SevenNet-l3i5 (machine-learned potential) run on WNi3 (Pm-3n) finished: C11 = 349.8 GPa, C12 = 112.8 GPa, C44 = -75.90 GPa
PBEsol run on SrNi4O8 (R-3m) (remark: doubtful: the cell is unstable against strain in DFT) finished: C11 = 143.5 GPa, C12 = 159.8 GPa, C13 = 37.80 GPa, C33 = 117.8 GPa, C44 = 6.89 GPa
MACE-MPA-0 (machine-learned potential) run on ordered Ta₀.₁₂₅Nb₀.₈₇₅ (I4/mmm, tetragonal) finished: C11 = 171.6 GPa, C12 = 192.3 GPa, C13 = 128.1 GPa, C33 = 232.7 GPa, C44 = -10.28 GPa
PBEsol run on RbCl₂ (I4/mmm, tetragonal) finished: C11 = 19.36 GPa, C12 = 9.32 GPa, C13 = -4.21 GPa, C33 = 33.90 GPa, C44 = -1.36 GPa
PET-OMat-S (machine-learned potential) run on YMn2Ga4 (I4/mmm) finished: C11 = 145.5 GPa, C12 = 61.14 GPa, C13 = -23.33 GPa, C33 = -8.10 GPa, C44 = 42.64 GPa
PET-OMat-S (machine-learned potential) run on Pb₂SnSTe₂ (P3m1, trigonal) finished: C11 = 47.25 GPa, C12 = 32.99 GPa, C13 = 21.90 GPa, C33 = 35.76 GPa, C44 = -9.01 GPa
MACE-MPA-0 (machine-learned potential) run on Ba₂AgSbO₆ (I4/m, tetragonal) finished: C11 = 163.1 GPa, C12 = 56.44 GPa, C13 = 54.32 GPa, C33 = 104.2 GPa, C44 = -118.8 GPa
PET-OMat-S (machine-learned potential) run on K₃LaBr₆ (R3̄, rhombohedral) finished: C11 = 14.82 GPa, C12 = 13.17 GPa, C13 = 7.85 GPa, C33 = 16.41 GPa, C44 = -4.14 GPa
r2SCAN run on Sr₂LaFeO₆ (Fm3̄m, cubic) (remark: not the ground state) finished: C11 = 272.0 GPa, C12 = 73.47 GPa, maximum local spin moment = 2.667 μ_B
PBEsol run on PdAuIn (R3̄m, rhombohedral) (remark: doubtful: the cell is unstable against strain in DFT) finished: C11 = 133.1 GPa, C12 = 138.6 GPa, C13 = 83.17 GPa, C33 = 126.0 GPa, C44 = 6.56 GPa
SevenNet-0 (machine-learned potential) run on Pd₃Cu₄ (R3̄, rhombohedral) finished: C11 = 232.3 GPa, C12 = 131.1 GPa, C13 = 103.9 GPa, C33 = 257.3 GPa, C44 = 24.08 GPa
PET-OMAD-S (machine-learned potential) run on Mg4Pd3Au (R-3m) finished: C11 = 155.8 GPa, C12 = 75.20 GPa, C13 = 54.28 GPa, C33 = 174.5 GPa, C44 = 20.62 GPa
PET-OMat-S (machine-learned potential) run on Ba2SrZn2Ga2 (R-3m) finished: C11 = 24.82 GPa, C12 = -2.74 GPa, C13 = 0.17 GPa, C33 = 0.42 GPa, C44 = 0.07 GPa